{"formula": "MgZn4Se4Te", "sg": "#44", "xc": "BLYP", "remark": "doubtful", "harmonic mean of the directional hole effective masses [m_e]": 0.316}
{"formula": "Fe2NiPd", "sg": "#129", "xc": "PBEsol", "remark": "without LO-TO splitting", "ω_max(Γ) [cm⁻¹]": 303}